DFT results

NaHfZrN3 in C2/m was studied in r²SCAN, where its high-frequency dielectric constant equals 8.69, its wavenumber of the softest optical phonon equals -121 cm-1, its frequency of the highest optical mode at the Γ point (LO–TO splitting included) equals 653 cm-1, its largest principal Born effective charge of Zr equals 9.83 e and its greatest of the three principal refractive indices equals 3.00. Na$_2$Zn$_2$O$_3$ in P2$_1$/c was studied in r²SCAN, where its calculated density equals 4.20 g/cc, its E$_{hull}$ (compound itself excluded from the hull) equals 6 meV/atom and its cohesive energy per atom equals 3.52 eV per atom.